With r2SCAN on HSE06 geometries, we obtain for calcium on the tin site in rutile tin dioxide (Q = +1, S = 3/2, point group ~Cs) (remark: the ground state is unsure) a total spin population on the Ca atoms of -0.01 electrons, a total spin population on the O atoms of 3.08 electrons and a total spin population on the Sn atoms of -0.06 electrons.
With HSE06 hybrid DFT, we obtain for calcium on the gallium site next to germanium on the gallium site in monoclinic gallium oxide (q = +1, S = 1/2, 4-fold and 6-fold coordinated Ga sites with mean O–Ga distances of 1.84 and 2.00 Å, approximate C1 symmetry) a total spin population on the Ca atoms of 0.00 electrons, a total spin population on the Ga atoms of -0.01 electrons, a total spin population on the Ge atoms of 0.00 electrons and a total spin population on the O atoms of 1.02 electrons.